Simulation summary

bare Cu(111) versus amorphous HfO2 with 6.7 OH per nm², initial uptake of MoO2Cl2 after the inhibitor pyridine (100 Pa; a layer with a one-molecule gap in each cell wherever it stays), precursor at 10 Pa by transition-state theory on r2SCAN+rVV10 (no better than guessing on published processes) (remark: this method missed its lab check on sticking probabilities; first steps on ideal surfaces, not a film's selectivity; one patch of a glass that a learned potential made; the limits are for a further step that takes 1 s or no time; this approach missed its lab check on selectivity) → lower limit of log10 of the uptake rate on Cu(111) over that on HfO2 (400 °C) -3.3, lower limit of log10 of the uptake rate on Cu(111) over that on HfO2 (550 °C) -5.7, upper limit of log10 of the uptake rate on Cu(111) over that on HfO2 (400 °C) 0.0, upper limit of log10 of the uptake rate on Cu(111) over that on HfO2 (550 °C) 0.0